Simulation summary

the reactant complex of the gas-phase abstraction Ru(chd)(CO)3 + OH → Ru(cyclo[CH2CHCHCHCHCH])(CO)3 + H2O, doublet; chd: 1,3-cyclohexadiene; ωB97X-V; Ru–O distance for the extra bond between the two reactants 2.00 Å; order of the additional ruthenium-oxygen bond between the two reacting species from Mayer analysis 0.85; q_Hirshfeld (first reactant fragment) 0.30 e; total spin population on the atoms of the first reactant 0.90
gaseous RuOI⁻, quintet, anion of: iodooxoruthenium; ωB97X-D3(BJ); distance between the ruthenium and oxygen atoms 1.753 Å; distance between the ruthenium and iodine atoms 2.709 Å; I-Ru-O bond angle 180 °
gaseous RuOBr3⁻, singlet, anion of: tribromooxoruthenium; ωB97X-D3(BJ); distance between the ruthenium and oxygen atoms 1.628 Å; center-to-ligand Ru-Br separation 2.413 Å; Br–Ru–Br angle 100 °; Br-Ru-O bond angle 118 °
gaseous Ru(OMe), name: methoxoruthenium; ωB97X-D3(BJ); distance between the ruthenium and oxygen atoms 1.888 Å
gas-phase protolysis Ru(C2H5)Cp(CO)2 + CH3OH → Ru(C2H5)(CH3O)(CO)2 + CpH; ωB97X-D3(BJ); d(Ru–O) of the new bond in the first product 1.88 Å; Mayer's bond order for the new ruthenium-oxygen bond in the first-listed product 0.65; first product's Hirshfeld charge on ruthenium 0.44 e; length of the newly formed H–C bond in the second product 1.11 Å; BO_Mayer(H–C) of the new bond in product 2 0.92
gaseous RuOBr4⁻, doublet, anion of: tetrabromooxoruthenium; ωB97X-D3(BJ); distance between the ruthenium and oxygen atoms 1.638 Å; center-to-ligand d_min(Ru–Br) 2.377 Å; longest Ru(center)–Br(ligand) distance 2.484 Å; smallest Br–Ru–Br bond angle 88 °; largest Br–Ru–Br bond angle 170 °; minimum bond angle θ(Br–Ru–O) 95 °
gaseous RuO2I2, name: diiododioxoruthenium; ωB97X-D3(BJ); center-to-ligand Ru-O separation 1.642 Å; center-to-ligand Ru-I separation 2.529 Å; I–Ru–I angle 90 °; I-Ru-O bond angle 107 °; O–Ru–O angle 132 °
gaseous RuO2F⁻, singlet, anion of: fluorodioxoruthenium; ωB97X-D3(BJ); center-to-ligand Ru-O separation 1.672 Å; distance between the ruthenium and fluorine atoms 1.951 Å; minimum bond angle θ(F–Ru–O) 112 °; largest F–Ru–O bond angle 113 °; O–Ru–O angle 135 °
gaseous RuOCl2⁻, doublet, anion of: dichlorooxoruthenium; ωB97X-D3(BJ); distance between the ruthenium and oxygen atoms 1.640 Å; center-to-ligand Ru-Cl separation 2.290 Å; Cl–Ru–Cl angle 117 °; minimum bond angle θ(Cl–Ru–O) 121 °; largest Cl–Ru–O bond angle 122 °
gas-phase protolysis Ru(C2H5)Cp(CO)2 + HCOOH → Ru(HCOO)Cp(CO)2 + C2H6; ωB97X-D3(BJ); d(Ru–O) of the new bond in the first product 2.06 Å; Mayer's bond order for the new ruthenium-oxygen bond in the first-listed product 0.63; first product's Hirshfeld charge on ruthenium 0.38 e; length of the newly formed H–C bond in the second product 1.10 Å; BO_Mayer(H–C) of the new bond in product 2 0.98
gas-phase protolysis RuCp2 + CH3OH → Ru(CH3O)Cp + CpH; ωB97X-D3(BJ); d(Ru–O) of the new bond in the first product 1.85 Å; Mayer's bond order for the new ruthenium-oxygen bond in the first-listed product 0.80; first product's Hirshfeld charge on ruthenium 0.34 e; length of the newly formed H–C bond in the second product 1.11 Å; BO_Mayer(H–C) of the new bond in product 2 0.92
gaseous RuOF⁺, singlet, cation of: fluorooxoruthenium; ωB97X-D3(BJ); distance between the ruthenium and oxygen atoms 1.560 Å; distance between the ruthenium and fluorine atoms 1.775 Å; F-Ru-O bond angle 157 °
the gas-phase oxygen transfer Ru(C6H6) + N2O → RuO(C6H6) + N2; ωB97X-D3(BJ); d(Ru–O) of the new bond in the first product 1.71 Å; Mayer's bond order for the new ruthenium-oxygen bond in the first-listed product 1.83; first product's Hirshfeld charge on ruthenium 0.35 e
transition state of the gas-phase silylation Ru(acac)2(CO)2 + Si2H6 → Ru(SiH3)(acac)(CO)2 + SiH3OC(CH3)(CHC(CH3)(O)), singlet path; acac: acetylacetonate; ωB97X-D3(BJ); distance between the Ru and O atoms of the bond being broken 2.05 Å; Ru-O Mayer bond order (breaking bond) 0.92; scissile Si–Si bond length 2.68 Å; Mayer bond order of the breaking Si-Si bond 0.37; Ru-Si distance (forming bond) 2.46 Å; MBO(Ru···Si) for the bond being formed 0.64
gaseous RuO, name: ruthenium monoxide; ωB97X-D3(BJ); distance between the ruthenium and oxygen atoms 1.690 Å
the gas-phase reaction RuCp2 + Si(OH)4 → Ru(OSi(OH)3)Cp + CpH, second reactant: a molecular model of a silanol, in a model with no Si-H; surface modeled: silica; ωB97X-D3(BJ) (remark: the new group bends back onto the metal, which a surface may not allow); d(Ru–O) of the new bond in the first product 2.03 Å; Mayer's bond order for the new ruthenium-oxygen bond in the first-listed product 0.51; first product's Hirshfeld charge on ruthenium 0.37 e
gaseous RuOF⁻, quintet, anion of: fluorooxoruthenium; ωB97X-D3(BJ) (remark: a ground state's spin is unsure); distance between the ruthenium and oxygen atoms 1.759 Å; distance between the ruthenium and fluorine atoms 2.038 Å; F-Ru-O bond angle 180 °
gaseous RuO2H, name: hydridodioxoruthenium; ωB97X-D3(BJ); center-to-ligand Ru-O separation 1.650 Å; distance between the ruthenium and hydrogen atoms 1.589 Å; H-Ru-O bond angle 106 °; O–Ru–O angle 139 °
gaseous RuO4⁻, doublet, anion of: ruthenium tetroxide; ωB97X-D3(BJ); center-to-ligand Ru-O separation 1.703 Å; smallest O–Ru–O bond angle 108 °; largest O–Ru–O bond angle 113 °
the gas-phase oxygen transfer RuOF4 + CO → RuF4 + CO2; ωB97X-D3(BJ); internuclear separation of the reacting Ru–O bond in the first reactant 1.58 Å; Mayer bond order (MBO) of the reactive Ru–O bond in the first reactant 1.95; Hirshfeld atomic charge on ruthenium in reactant 1 1.00 e
gaseous RuOCl2⁺, doublet, cation of: dichlorooxoruthenium; ωB97X-D3(BJ); distance between the ruthenium and oxygen atoms 1.581 Å; center-to-ligand Ru-Cl separation 2.115 Å; Cl–Ru–Cl angle 112 °; Cl-Ru-O bond angle 124 °
gaseous RuOBr2⁻, doublet, anion of: dibromooxoruthenium; ωB97X-D3(BJ); distance between the ruthenium and oxygen atoms 1.637 Å; center-to-ligand Ru-Br separation 2.424 Å; Br–Ru–Br angle 118 °; Br-Ru-O bond angle 121 °
gaseous RuOBr3⁺, triplet, cation of: tribromooxoruthenium; ωB97X-D3(BJ); distance between the ruthenium and oxygen atoms 1.617 Å; center-to-ligand Ru-Br separation 2.273 Å; Br–Ru–Br angle 105 °; Br-Ru-O bond angle 114 °
gas-phase formation of Ru(CH3O)Cl3 and HCl from RuCl4 and CH3OH by protonolysis; ωB97X-D3(BJ) (remark: a ground state's spin is unsure); d(Ru–O) of the new bond in the first product 1.80 Å; Mayer's bond order for the new ruthenium-oxygen bond in the first-listed product 1.03; first product's Hirshfeld charge on ruthenium 0.57 e
gas-phase reaction Ru(EtCp)(dmpd) + Si(OH)(NH2)3 → Ru(OSi(NH2)3)(dmpd) + EtCpH, second reactant: a molecular model of a silanol on nitride; surface modeled: silicon nitride; EtCpH: 1-ethylcyclopentadiene, dmpd: 2,4-dimethylpentadienyl; ωB97X-D3(BJ) (remark: the new group bends back onto the metal, which a surface may not allow); d(Ru–O) of the new bond in the first product 2.01 Å; Mayer's bond order for the new ruthenium-oxygen bond in the first-listed product 0.58; first product's Hirshfeld charge on ruthenium 0.39 e